DFT results

r2SCAN meta-GGA gives Ti3W2B4C3 in P-6m2, no. 187 an enthalpy of formation of -0.7 eV/atom. r2SCAN meta-GGA gives MoSi3 in I4/mmm an enthalpy of formation of -0.1 eV/atom. r2SCAN meta-GGA predicts that NaSb5O12 in R3m, no. 160 (non-spin-polarized) has an enthalpy of formation of -1.5 eV/atom. r2SCAN+rVV10 gives Cu2BeGeSe4 in Pmn2_1, no. 31 an enthalpy of formation of -0.4 eV/atom. r2SCAN+rVV10 predicts that PtIrBr7 in P-1, no. 2 has an enthalpy of formation of -0.3 eV/atom. r2SCAN meta-GGA predicts that Ti4Si in R-3m (no spin) has an enthalpy of formation of -0.2 eV/atom. r2SCAN meta-GGA predicts that Al3B in P-3m1, no. 164 has an enthalpy of formation of 0.0 eV/atom. r2SCAN meta-GGA predicts that Ca2PtGeP4 in P2/m, no. 10 has an enthalpy of formation of -0.6 eV/atom. r2SCAN meta-GGA predicts that Mo3BN5 in Cm, no. 8 has an enthalpy of formation of -0.7 eV/atom. r2SCAN meta-GGA gives Pd2AuGaO5 in P-1, no. 2 an enthalpy of formation of -0.8 eV/atom. r2SCAN meta-GGA predicts that ReFeNi2 in C2/m, no. 12 has an enthalpy of formation of 0.0 eV/atom. HSE06+D3 gives MoBr3 in R-3c, no. 167 an enthalpy of formation of -0.7 eV/atom. In the lab, MoBr3 (phase not stated) shows a formation enthalpy of -283.7 kJ/mol (298.15 K, equilibrium measurements). r2SCAN+rVV10 predicts that CuCoCr2Te6 in I4_1/amd, no. 141 has an enthalpy of formation of -0.3 eV/atom. r2SCAN+U predicts that CoNbF6 in I4/mmm, no. 139 has an enthalpy of formation of -2.8 eV/atom. r2SCAN meta-GGA gives Sr3WTe5 in P-1, no. 2 an enthalpy of formation of -1.3 eV/atom. r2SCAN+rVV10 gives PmTaBr8 in P-1, no. 2 an enthalpy of formation of -1.5 eV/atom.